Computed values

With PBEsol, we obtain for a neutral Al-on-Sb antisite defect (AlSb) (site 3 of 4) in In2AlAsSb2 (space group P3m1, no. 156) (36-atom supercell, referenced to the pure elements) a defect formation enthalpy ΔHf of 2.08 eV.
Calculations on NiB (110) (space group I4_1/amd, no. 141) (6.2 Å thin film) with TM yield a DOS near EF (about ±0.2 eV) of 0.454 states/eV per atom.
With PBEsol, we obtain for Mn at the Cr position (MnCr) in RbMgCrF6 (space group P312, no. 149) (1/6 substitution) a ΔE_sub of 1.16 eV.
Calculations on a neutral Fe-on-Cu antisite defect (FeCu) in Sr3Cu2Fe2As4 (space group P-3m1, no. 164) (33-atom supercell) with PBEsol+DMFT yield a largest local d moment surviving at long times in the paramagnet of 2.634 Bohr magnetons and an instantaneous d-shell moment (maximum over sites) of 2.811 Bohr magnetons.
Calculations on SrHfP2 (11-20) (space group R3m, no. 160) (9.6 Å thin film) with r²SCAN yield a nearest-neighbor distance averaged over all atoms of 2.657 Å, a film thickness measured between the outermost atomic centers of 8.456 Å and a minimum interatomic distance of 2.467 Å.
Calculations on ordered Sn0.5Ge0.25Si0.25 (10-10) (space group P-3m1, no. 164) (11.0 Å thick hydrogen-passivated film) with HSE06 yield a DOS near EF (about ±0.2 eV) of 0.035 states/eV per atom.
Calculations on CaRhSn2 (space group P21/m) with HSE06 yield a mean atomic volume of 22.0 Å³/atom.
With HSE06, we obtain for As substituting for S in CoAl2S4 (space group I41/amd) (1 in 16) (remark: not the ground state) a calculated largest eigenvalue gap in the neighborhood of the Fermi level of 0.609 eV, a calculated E_gap (HOMO-LUMO) of 0.000 eV, a net spin magnetisation per cell of 11 Bohr magnetons and a maximum spin magnetic moment on a single atom of 2.566 Bohr magnetons.